Compound  Case  Theory  Remark  Electronic part (gas phase) of the Gibbs activation barrier at 25 °C [kJ/mol]  Continuum solvation contribution to ΔG‡ at 25 °C [kJ/mol]  Zero-point energy contribution to the Gibbs free energy of activation at 25 °C [kJ/mol]  ΔH_therm contribution to ΔG‡(25 °C) [kJ/mol]  −TΔS‡ at 25 °C [kJ/mol]
cleavage of the Si–O bond by aqueous HF₂⁻ in the SiF₃-OSiH₃ cluster model of SiO₂  6 extra explicit H2O, [etchant] = 1 M, associative pathway  ωB97M-V/SMD//B3LYP-D4  this method missed its lab check  -2.2  -16.3  -1.4  4.7  44.7
aqueous cleavage of the Ti-N bond of Ti(OOH)(OH)2-NHTi(OH)3 (a cluster model of titanium nitride in peroxide) by HCl  3 extra explicit H2O, [preassociated etchant] = 1 M, via initial coordination of the entering group to the metal  ωB97M-V/SMD//B3LYP-D4  this method missed its lab check; rough, as its top isn't a saddle; the metal has fewer neighbors than in many solids, so may react far more easily than its film; the metal may hold too few waters; ωB97M-V's barriers on metals are below measured ones; forms with a further bridge, which can be much lower, were left out  84.7  -14.4  -7.1  2.2  -4.5
cleavage of the Sc–O bond by aqueous HF₂⁻ in the ScCl₂(H₂O)-OSc(OH)₂(H₂O) cluster model of Sc₂O₃  3 additional explicit waters, etchant concentration 1 mol/L, via initial coordination of the entering group to the metal  ωB97M-V/SMD//B3LYP-D4  this method missed its lab check; the metal has fewer neighbors than in many solids, so may react far more easily than its film; the metal may hold too few waters; ωB97M-V's barriers on metals are below measured ones; forms with a further bridge, which can be much lower, were left out  -13.9  70.7  -3.0  -2.0  3.1
wet-etch step in which OH⁻ cleaves the Si-O bond of SiH(GeH₃)₂-OH, a cluster representing SiGe, in aqueous solution  3 extra explicit H2O, [etchant] = 1 M, associative pathway  ωB97M-V/SMD//B3LYP-D4  this method missed its lab check  32.1  10.7  0.7  -5.5  16.6
aqueous reaction Zn(OH)(H₂O)₂-OIn(OH)₂(H₂O) + HCl (Zn-O scission, cluster model of In, Ga, Zn or Sn oxide, e.g. IGZO, ITO)  3 extra explicit H2O, [preassociated etchant] = 1 M, via initial coordination of the entering group to the metal  ωB97M-V/SMD//B3LYP-D4  this method missed its lab check; the metal has fewer neighbors than in many solids, so may react far more easily than its film; the metal may hold too few waters; ωB97M-V's barriers on metals are below measured ones; forms with a further bridge, which can be much lower, were left out  69.2  -23.9  -3.5  0.0  -0.5
aqueous Ti–N bond cleavage by H₂O₂ (O–O bond intact) in the Ti(OH)₃-NHTi(OH)₃ cluster model of an oxidized titanium nitride surface  3 additional explicit waters, etchant concentration 1 mol/L, via initial coordination of the entering group to the metal  ωB97M-V/SMD//B3LYP-D4  this method missed its lab check; the metal has fewer neighbors than in many solids, so may react far more easily than its film; the metal may hold too few waters; ωB97M-V's barriers on metals are below measured ones; forms with a further bridge, which can be much lower, were left out  36.9  10.2  -13.6  1.2  -3.0
cleavage of the Si–O bond in SiH₃-OH by OH⁻ in aqueous solution  3 extra explicit H2O, [etchant] = 1 M, associative pathway  ωB97M-V/SMD//B3LYP-D4  this method missed its lab check  52.9  -4.5  -1.9  -3.5  7.4
aqueous cleavage of the Si-Sb bond of SiF3-SbH2 (a cluster model of antimony-doped silicon) by HF  3 extra explicit H2O, [etchant] = 1 M, associative pathway  ωB97M-V/SMD//B3LYP-D4  this method missed its lab check  74.3  -61.8  -2.2  -0.2  53.3